Simulation summary

When a neutral Ta vacancy in TaNbCN in R3m (28-atom cell) is calculated with PBE, the D(E) averaged from about 0.4 eV below to about 0.4 eV above E_F is 0.324 states/eV per atom.

When the (100) surface plane of strontium palladium phosphide (SrPd2P2) in I4/mmm (8.4 Å thick) is calculated with r2SCAN, the work function φ is 3.71 eV.